Calculations on Mo(CO)6 adsorbed on a full inhibitor layer of (dimethylamino)dimethyl(octyl)silane (bound by SiMe2(nOct)(NMe2) + H* → SiC10H23* + C2H7N; 2.8 per nm²) on amorphous SiO2 with 4.1×10¹⁴ OH/cm² (1.45 nm² surface unit cell) with r2SCAN+rVV10 (remark: not checked against measurements; one patch of a glass that a learned potential made; the slab has a lower form) yield a molecular adsorption energy (negative if bound) of -0.76 eV.

Calculations on the reaction HfI4 → HfI4* (between the inhibitors) at a full inhibitor layer of 3-hexyne (bound by hexyne → C6H9* + ½ H2; 3.2 per nm²), less one molecule per cell, on clean Ru(0001) (cell footprint 1.57 nm², gas pressure set to 10 Pa) with transition-state theory on r2SCAN+rVV10 (remark: not checked against measurements; from a constrained structure, not a true saddle; the inhibitors move aside, over an unknown barrier; the top may be a constrained point on the way into the layer; with estimated vibrations) yield a log10 of the net rate per site in s⁻¹, ignoring competing reactions (150 °C) of 0.4, a log10 of the net rate per site in s⁻¹, ignoring competing reactions (250 °C) of 0.0 and a log10 of the net rate per site in s⁻¹, ignoring competing reactions (350 °C) of -0.2.

Calculations on the reaction O-H* + HfCl4 → O-HfCl3* + HCl at a full inhibitor layer of 1,2,4-triazole (bound by triazole + OH* → C2H2N3* + H2O; 4.2 per nm²) on amorphous HfO2 with 6.7×10¹⁴ OH/cm² (1.19 nm² surface unit cell) with rev-vdW-DF2//r2SCAN+rVV10 (remark: not checked against measurements; from a constrained structure, not a true saddle; one patch of a glass that a learned potential made) yield a transition-state energy (relative to the separated reactants) of 1.37 eV, an activation barrier (from the adsorbed state) of 2.62 eV and a shift of the transition-state energy by the inhibitor (inhibited less uninhibited surface, each at its best site) of 2.68 eV.

With transition-state theory on optB88-vdW//r2SCAN+rVV10, we obtain for the reaction [C4H9S]* + Hf(MeCp)2Me(OMe) → Me* + [C4H9S]Hf(MeCp)2(OMe) (Hf(MeCp)2Me(OMe) = methoxo(methyl)bis(methylcyclopentadienyl)hafnium) at a full inhibitor layer of butanethiol (bound by BuSH → C4H9S* + ½ H2; 6.1 per nm²), less one molecule per cell, on clean W(110) (cell footprint 1.48 nm², gas pressure set to 10 Pa) (remark: not checked against measurements; from a constrained structure, not a true saddle; the final products' energy is unknown; the reference layer relaxed to a lower form; with estimated vibrations) a log10 of the net rate per site in s⁻¹, ignoring competing reactions (150 °C) of -58.4, a log10 of the net rate per site in s⁻¹, ignoring competing reactions (250 °C) of -48.2 and a log10 of the net rate per site in s⁻¹, ignoring competing reactions (350 °C) of -41.3.

With transition-state theory on rev-vdW-DF2//r2SCAN+rVV10, we obtain for MoO2Cl2 adsorbed on a full inhibitor layer of benzaldehyde (bound by benzaldehyde → benzaldehyde*; 2.2 per nm²) on clean (100)-oriented TiN surface (cell footprint 1.78 nm², gas pressure set to 10 Pa) (remark: not checked against measurements; its electronic state is in doubt; with estimated vibrations) a log10 of the equilibrium fractional coverage by the intact molecule, ignoring reactions (400 °C) of -5.1.

Calculations on the reaction Ru(acac)2(CO)2 → Ru(acac)(CO)2* + acac* (Ru(acac)2(CO)2 = bis(acetylacetonato)dicarbonylruthenium) at a full inhibitor layer of aniline (bound by aniline → C6H6N* + ½ H2; 5.4 per nm²), less one molecule per cell, on clean Cu(111) (1.48 nm² surface unit cell) with rev-vdW-DF2//r2SCAN+rVV10 (remark: not checked against measurements; a higher saddle may lie on the way; a surface atom is drawn up, over an unknown barrier; an unconfirmed saddle; the inhibitors move aside, over an unknown barrier) yield a transition-state energy (relative to the separated reactants) of 2.05 eV, an activation barrier (from the adsorbed state) of 2.55 eV and a shift of the transition-state energy by the inhibitor (inhibited less uninhibited surface, each at its best site) of 2.94 eV.